rhombohedral Bi2Te3 (R-3m), B on Te's site, on the 6c site with 3 Bi + 2 Te neighbours at a mean 3.36 Å | HSE06 (remark: spin-orbit coupling matters here, and is left out; an unsure finite-size correction; this method missed its lab check) | transition level above valence band (+5/-1): 0.41 eV | transition level below conduction band (+5/-1): 0.46 eV
gas-phase dissociative ionization e⁻ + CoCp(PMe3) → CoCp⁺ + PMe3 + 2 e⁻ | ωB97M-V//ωB97X-D3(BJ) (remark: not checked against measurements) | thermochemical threshold energy at 0 K: 8.59 eV
rhombohedral BaTiO₃ (R3m), Pd_Ti | r2SCAN (remark: the spin is unsure) | unpaired electrons (charge +1): 1 | unpaired electrons (charge 0): 0.0 | unpaired electrons (charge -1): 1 | unpaired electrons (charge -2): 2 | local moment on the Pd atom (charge +1, in its PAW sphere): 0.19 μB | local moment on the Pd atom (charge -1, in its PAW sphere): 0.62 μB
gaseous AsEt2, name: diethylarsenic | binary-encounter-Bethe (BEB) theory on G0W0 levels//ωB97X-D3(BJ) (remark: not checked against measurements) | total electron-impact ionization cross section at 8 eV: 0.00985 Å² | total electron-impact ionization cross section at 10 eV: 0.470 Å² | total electron-impact ionization cross section at 12 eV: 1.35 Å² | total electron-impact ionization cross section at 15 eV: 3.23 Å² | total electron-impact ionization cross section at 20 eV: 7.14 Å² | total electron-impact ionization cross section at 30 eV: 12.5 Å²
amorphous SiO2 of low density, reaction Si-O + NH3 → Si-NH2 + H-O of one molecule with one Si-O bond, at one 1.63 Å bond picked for a low transition state, with the attacked Si bonded to 4 O, and the leaving O to 2 Si at an angle of 125° to the bond | rev-vdW-DF2 on r2SCAN+rVV10 geometries (remark: barely checked against measurements; the glass is a bond-switching model; probably about 0.2 eV too low, to judge by coupled cluster on molecules) | transition-state energy (relative to the free gas and the empty glass): 0.58 eV | activation barrier (from the molecule's lowest state beside the bond): 1.40 eV
bulk diffusion of Ti in Al | RPBE (remark: the same calculation in r2SCAN missed its lab check) | activation energy including any defect formation: 2.06 eV
Al₂O₃(0001) (α phase, clean surface), C atom (bonded to 3 H and C; C-C 1.52 Å; one of 8 alike) of intact adsorbed Ta(NtBu)(NEt2)3, adsorbed at an areal density of 0.73/nm² | r2SCAN ΔSCF on r2SCAN+rVV10 geometries (remark: its lab check passed, but had no case like this; partly dissociated, with a bond stretched by over 18%) | core-level C 1s binding energy (from the vacuum level of the adsorbate-free surface, calibrated to one measured line): 289.79 eV
RhH(CO)₄(ads) → Rh(CO)₄(ads) + H(ads) on the Rh(111) surface | harmonic transition-state theory on rev-vdW-DF2 (remark: this method missed its lab check on barriers; it probably has a faster way to split) | log10 of the reaction probability per collision from the gas (300 °C): 0.0
bare monoclinic ZrO2(-111), ordered monolayer of the thiol C7H8S (R-SH → RS* + H*, R = benzyl, H* on a surface anion), 4.51 molecules per nm², 2 per cell | rev-vdW-DF2 (remark: this kind of calculation missed its lab check; such tilts were far too large; protons moved, so the layer isn't quite the equation's product) | mean tilt of the tails from the surface normal: 18 degrees
indium gallium oxide (amorphous, 1 In per 5 Ga), O atom (bonded to 1 In and 2 Ga; 3.39 Å from the defect) (the higher in coupling of 2 such) at interstitial H (charge -1; as a hydroxyl; nearest metals Ga at 2.6 Å, Ga at 2.6 Å, Ga at 2.7 Å, Ga at 2.8 Å and Ga at 3.0 Å) | HSE06 on r2SCAN geometries (remark: such values missed their lab check; a learned potential made the glass; metals trap two of the electrons, and in HSE06 such forms are almost never as stable as charge +1; includes a lasting rearrangement of the glass) | quadrupole coupling C_Q of ¹⁷O: 4.53 MHz
an N vacancy near the interface of Al2O3 on Al0.25Ga0.75N(0001), 0.9 Å into the Al0.25Ga0.75N from interface 2, the N face, (000-1), of Al0.25Ga0.75N against Al2O3, at a site bonded to 1 Al + 3 Ga, Fermi level at the VBM of Al0.25Ga0.75N, against N2 molecules | HISS (remark: one site in one model; the defect moves or rebonds away from this site; includes a wider rearrangement of the stack; not converged with the cell's size; not checked against measurements) | formation energy (charge +3): -3.70 eV
TiN(111) with a mixed O/OH termination (O:OH = 2:1) filling all sites of the next N layer, C atom (in C2H6Al; bonded to 3 H and Al; C-Al 1.99 Å) of the adsorbed product of the step O-H* + AlMe3 → O-AlMe2* + CH4, adsorbed at an areal density of 1.08/nm² | r2SCAN ΔSCF on r2SCAN+rVV10 geometries (remark: its lab check passed, but had no case like this; an idealized termination; the product may have lower forms; the hole is probably overscreened in this small cell) | core-level C 1s binding energy (from the Fermi level, calibrated to one measured line): 284.03 eV